Within DFT-r2SCAN, HfPd9Sn2 (P4/mmm) is found to have a density of states at the Fermi level with spin-orbit coupling of 0.18 per eV per atom.
ZrAu4 (I4/m) was studied in DFT-r2SCAN, where its density of states at the Fermi level with spin-orbit coupling equals 0.30 per eV per atom.
Within DFT-r2SCAN, Ca8InIr2 (C2) is found to have a density of states at the Fermi level with spin-orbit coupling of 0.58 per eV per atom.
Within DFT-r2SCAN, HfPdAuIn (F-43m) is found to have a density of states at the Fermi level with spin-orbit coupling of 0.39 per eV per atom.
Within DFT-r2SCAN, Na2PtH2 (I4/mmm) is found to have a density of states at the Fermi level with spin-orbit coupling of 0.06 per eV per atom and a binding energy per atom relative to free atoms (SOC included) of 2.75 eV atom⁻¹.
Within DFT-r2SCAN, Ir6Rh5V (Immm) is found to have a density of states at the Fermi level with spin-orbit coupling of 0.96 per eV per atom and a binding energy per atom relative to free atoms (SOC included) of 5.95 eV atom⁻¹.
Within DFT-r2SCAN, Ti8WGa2 (C2/m) is found to have a density of states at the Fermi level with spin-orbit coupling of 0.85 per eV per atom.
As3Ba2Pt7Sc (I-4m2) was studied in DFT-r2SCAN, where its density of states at the Fermi level with spin-orbit coupling equals 0.41 per eV per atom.